Simulation summary

| Compound | Symmetry | Functional | Result |
|---|---|---|---|
| MgV5O12 | P1 | r²SCAN+U | mean atoms-in-molecules (AIM) basin volume for Mg 4.8 Å³; mean atoms-in-molecules (AIM) basin volume for V 7.7 Å³; mean atoms-in-molecules (AIM) basin volume for O 16.1 Å³ |
| MgTa4Rh5 | P4/mmm | r2SCAN meta-GGA | free-carrier plasma energy without interband screening 5.75 eV; minimum unscreened ħω_p over polarizations 5.15 eV; first (lowest) plasmon energy 14.46 eV; percentage of solar radiation absorbed by an opaque slab 37 %; daylight transmission at 10 nm thickness 18 %; width of the hyperbolic region 0.00 eV |